{"formula": "BAs", "sg": "F-43m", "case": "intrinsic stacking fault on (111), under 2% tensile biaxial strain in the plane", "xc": "PBEsol on r²SCAN geometries", "−eΔφ across the fault, going toward the cation face (φ = electrostatic potential) [eV]": -0.075}